## Gd8Sc8W7TeO48 in P1
r2SCAN results
rigidity modulus: 82 GPa
Young's modulus of elasticity: 211 GPa

## TlTbF4 in P3m1
r2SCAN results
rigidity modulus: 25 GPa
Young's modulus of elasticity: 65 GPa

## A15 Ta3Sn
PBEsol results
rigidity modulus: 35 GPa
Young's modulus of elasticity: 98 GPa

## ZrV in Pm-3m
r2SCAN results
rigidity modulus: 51 GPa
Young's modulus of elasticity: 131 GPa

## BiNbO4 in P2/c
r2SCAN results
rigidity modulus: 55 GPa
Young's modulus of elasticity: 144 GPa

## Tl2PbVO4 in P21/m
r2SCAN+U results
rigidity modulus: 13 GPa
Young's modulus of elasticity: 33 GPa

## Hg2AsF6 in P321
r2SCAN+rVV10 results
rigidity modulus: 4 GPa
Young's modulus of elasticity: 11 GPa

## indium(II) telluride-II
r2SCAN+rVV10 results
rigidity modulus: 16 GPa
Young's modulus of elasticity: 44 GPa

## TiPd3 in P63/mmc
PBEsol results
rigidity modulus: 74 GPa
Young's modulus of elasticity: 198 GPa

## Mg3Rh4Al in Im-3m
r2SCAN results
rigidity modulus: 83 GPa
Young's modulus of elasticity: 210 GPa

## Ti2NbVW2Zn in I4mm
r2SCAN results
rigidity modulus: 39 GPa
Young's modulus of elasticity: 108 GPa

## CuNi6O8 in Fm-3m
r2SCAN results
rigidity modulus: 90 GPa
Young's modulus of elasticity: 234 GPa

## IrPd2Ag in R-3m
r2SCAN results
rigidity modulus: 73 GPa
Young's modulus of elasticity: 194 GPa

## Ag2MgF8 in P21/c
r2SCAN results
rigidity modulus: 18 GPa
Young's modulus of elasticity: 45 GPa

## Pd3Au2Cd in P-3m1
r2SCAN results
rigidity modulus: 35 GPa
Young's modulus of elasticity: 97 GPa

## In4PH4I5 in P2
r2SCAN+rVV10 results
rigidity modulus: 4.2 GPa
Young's modulus of elasticity: 11.3 GPa

## Y2Si7O2 in R-3m
r2SCAN results
rigidity modulus: 69 GPa
Young's modulus of elasticity: 169 GPa

## Pb5Bi4Sn2Te13 in P-1
r2SCAN results
rigidity modulus: 20 GPa
Young's modulus of elasticity: 48 GPa

## Cu2HgSiSe4 in I-42m
r2SCAN results
rigidity modulus: 26 GPa
Young's modulus of elasticity: 68 GPa

## Cd3In2Si2P4S4 in P-4
r2SCAN results
rigidity modulus: 26 GPa
Young's modulus of elasticity: 67 GPa

## BaCaTaN3 in P21/c
r2SCAN results
rigidity modulus: 36 GPa
Young's modulus of elasticity: 94 GPa

## HgMo3Se6 in P-6m2
r2SCAN+rVV10 results
rigidity modulus: 26 GPa
Young's modulus of elasticity: 66 GPa

## potassium iron disulfide (KFeS2) in C2/c
r2SCAN results
rigidity modulus: 11 GPa
Young's modulus of elasticity: 29 GPa

## Zr4SeS3 in P-6m2
r2SCAN results
rigidity modulus: 89 GPa
Young's modulus of elasticity: 220 GPa

## CsZnScS3 in Cmcm
PBEsol results
rigidity modulus: 23 GPa
Young's modulus of elasticity: 57 GPa

## TlAl3Te5 in P21
r2SCAN results
rigidity modulus: 12 GPa
Young's modulus of elasticity: 30 GPa

## Y3N2S in P-3m1
r2SCAN results
rigidity modulus: 96 GPa
Young's modulus of elasticity: 233 GPa

## Si3B11 in Cm
r2SCAN results
rigidity modulus: 125 GPa
Young's modulus of elasticity: 302 GPa

## ordered PdI1.5Br0.5 in C2221
r2SCAN results
rigidity modulus: 8 GPa
Young's modulus of elasticity: 19 GPa

## Ca2Pd6C in Fm-3m
r2SCAN results
rigidity modulus: 42 GPa
Young's modulus of elasticity: 114 GPa

## AgGaAl in F-43m
r2SCAN results
rigidity modulus: 18 GPa
Young's modulus of elasticity: 49 GPa

## V3O4 in I4132
r2SCAN results
rigidity modulus: 83 GPa
Young's modulus of elasticity: 214 GPa